{"compound": "gaseous GaCl2(OPh)", "system": "name: dichloro(phenoxo)gallium", "method": "G0W0@ωB97X-D3(BJ)//ωB97X-D3(BJ)", "remark": "not checked against measurements", "E_B of occupied level 2 (numbered from the HOMO, degenerate levels grouped) [eV]": 9.4, "E_B of occupied level 3 (numbered from the HOMO, degenerate levels grouped) [eV]": 11.5, "E_B of occupied level 4 (numbered from the HOMO, degenerate levels grouped) [eV]": 12.2, "E_B of occupied level 5 (numbered from the HOMO, degenerate levels grouped) [eV]": 12.3, "E_B of occupied level 6 (numbered from the HOMO, degenerate levels grouped) [eV]": 12.4, "E_B of occupied level 7 (numbered from the HOMO, degenerate levels grouped) [eV]": 12.7}